A Si atom (bonded to 1 H at 1.48 Å and 3 C at 1.84 to 1.88 Å; bonded to the added H; 0.9 Å into the 4H-SiC from the interface at the Si face (0001) of 4H-SiC) at interstitial H (charge +1; 0.6 Å into the amorphous SiO2 from the interface at the Si face (0001) of 4H-SiC) in a stack of SiO2 on the {0001} faces of 4H-SiC was studied in PBEsol ΔSCF on HSE06 geometries (remark: atoms' shifts narrowly missed their lab check; one small model of the interface; the frozen core made Si's shifts 12% too large in test molecules), where its ΔBE(Si 2p) vs. the interior average of defect-free 4H-SiC equals 0.37 eV, its initial-state (IS) core-level shift ΔEIS of Si 2p, with the mean binding energy inside defect-free 4H-SiC taken as zero equals 0.17 eV and its Si 2p CLS, final-state part (ref. mean line inside defect-free 4H-SiC) equals 0.20 eV.
A Si atom (bonded to 4 O at 1.60 to 1.63 Å; bonded to the added O; 2.2 Å into the amorphous SiO2 from the interface) at an N dangling bond (backed by two Si) with O in place of the N (charge 0; 1.9 Å into the amorphous SiO2 from the interface) in a stack of model of the nitrided Si(001)–SiO2 interface was studied in HSE06 ΔSCF (remark: atoms' shifts narrowly missed their lab check; one small model of the interface; the frozen core made Si's shifts 12% too large in test molecules), where its EB(Si 2p, with defect) − EB(Si 2p, same atom without defect) equals 0.45 eV.